1. cubic Nb3Sn (100)/SiO2 (001) (P41212) junction: r2SCAN+rVV10 shortest interfacial contact distance 1.98 angstrom
2. AlB2-type YSi2 (10-10)/cubic CdS (110) junction: r2SCAN+rVV10 shortest interfacial contact distance 2.55 angstrom, interface dipole potential step ΔV -0.217 eV
3. orthorhombic NiSi (001)/rhombohedral CdCl2 (0001) junction: r2SCAN+rVV10 shortest interfacial contact distance 2.27 angstrom, interface dipole potential step ΔV 0.137 eV
4. Fm-3m Ag(111) on R-3m TlErS2(0001): r2SCAN+rVV10 shortest interfacial contact distance 2.85 angstrom, interface dipole potential step ΔV 0.989 eV
5. trigonal Ta2C (0001)/monoclinic YTaO4 (001) junction: r2SCAN+rVV10 shortest interfacial contact distance 2.05 angstrom, interface dipole potential step ΔV 1.06 eV
6. fcc Ag (111)/hexagonal MoS2 (0001) junction, lattice match 2: r2SCAN+rVV10 shortest interfacial contact distance 2.69 angstrom, interface dipole potential step ΔV -0.0496 eV
7. P63/mmc PdTe(10-10) on Fm-3m CsH(100): r2SCAN+rVV10 shortest interfacial contact distance 3.44 angstrom, interface dipole potential step ΔV 1.76 eV
8. P4/mmm Sr2Nb5O9(001) on Pnma BaCu2Se2(100): r2SCAN+rVV10 shortest interfacial contact distance 1.85 angstrom, interface dipole potential step ΔV -2.72 eV
9. tetragonal TaMoN (001)/tetragonal TlInSe2 (211) junction: r2SCAN+rVV10 shortest interfacial contact distance 2.82 angstrom, interface dipole potential step ΔV -1.37 eV
10. bcc V (100)/orthorhombic BaTiO3 (100) junction: r2SCAN+rVV10 shortest interfacial contact distance 1.91 angstrom, interface dipole potential step ΔV -0.347 eV
11. bcc Nb (110)/tetragonal SnO2 (100) junction: r2SCAN+rVV10 shortest interfacial contact distance 1.98 angstrom, interface dipole potential step ΔV -1.23 eV
12. β-Mo2N (001)/tetragonal AgAlSe2 (101) junction: r2SCAN+rVV10 shortest interfacial contact distance 2.57 angstrom, interface dipole potential step ΔV -0.807 eV